DFT results

* Cr3B4 (Immm), (100) slab, film thickness 7.3 Å: DFT-LDA (remark: doubtful) work function 4.65 eV; vs experimental value: Cr3B4 (Immm): work function = 3.1 eV (thermionic emission)
* nickel germanide, film, in (100) orientation,, t ≈ 8 Å, outermost Ge atoms replaced with Al: optB86b-vdW work function 4.35 eV
* Heusler Ni2MnSb (Fm-3m), (110) slab, film thickness 4.2 Å: DFT (PBEsol) work function 4.44 eV
* FeB-type lanthanum monosilicide, (010) slab, film thickness 5.9 Å: DFT (PBEsol) work function 3.08 eV
* t-tellurium, (10-11) slab, film thickness 8.4 Å: revTPSS work function 5.32 eV; vs experimental value: Te (hexagonal, P3121): work function = 4.95 eV
* Ta2PdS3TeSe2, free-standing 2D crystal: DFT (PBE) (remark: doubtful) work function 5.27 eV
* ZrTiN2 (P4/mmm), (110) surface, 11.1 Å film: DFT (PBE) work function 2.44 eV
* osbornite (titanium nitride), (110) slab, film thickness 8.9 Å: DFT (PBEsol) work function 3.13 eV; vs experimental value: TiN (Fm-3m): work function = 3.74 eV
* ordered Hf0.5Zr0.5Se2 (R-3m), (11-20) slab, film thickness 9.9 Å: DFT (PBEsol) work function 4.94 eV
* ordered Ta0.5Nb0.5P (Pc), (010) slab, film thickness 9.4 Å: DFT (PBEsol) work function 4.03 eV
* Al2Mg, film, in (11-20) orientation,, around 7 Å thick, {110} surface in the parent cubic setting, substitutional Cd on the outermost Al sites: PW91 work function 3.69 eV
* B1 scandium nitride, (001) slab, film thickness 11.2 Å: DFT (PBE) work function 3.54 eV
* Rh2LiAs (Fm-3m), (110) slab, film thickness 10.3 Å: r²SCAN+rVV10 work function 4.13 eV
* SnCuAs2 (I-42d), (110) slab, film thickness 8.2 Å: DFT (PBE) work function 4.75 eV
* NiHfGeSi (P2_1/m), (010) slab, film thickness 5.5 Å: DFT (PBE) work function 4.37 eV
* ReMoS3Se (Pm), free-standing 2D crystal, 3L: r²SCAN+rVV10 (remark: doubtful) work function 4.31 eV
* PdSb2 (Pa-3), (001) surface, 12.9 Å film: DFT (PBEsol) work function 4.52 eV
* CoCuAl2 (Pmc21), (010) surface, 10.2 Å film: DFT (PBE) work function 4.38 eV
* Ta2Te (P4/nmm), sheet, 2 layers: DFT (r2SCAN) work function 3.79 eV
* titanium, film, in (0001) orientation,, t ≈ 12 Å, outermost Ti atoms replaced with Ta: DFT (PBE) work function 3.42 eV
* Al6Co (Immm), (010) slab, film thickness 3.8 Å: DFT (r2SCAN) work function 4.26 eV
* PdTeSe (C2/m), (001) slab, film thickness 5.8 Å: DFT-LDA work function 5.04 eV
* palladium monosilicide (Pmmn), (001) slab, film thickness 5.0 Å: r²SCAN+rVV10 work function 4.49 eV
* trigonal barium disilicide (P-3m1), (11-20) slab, film thickness 10.2 Å: DFT (r2SCAN) work function 3.03 eV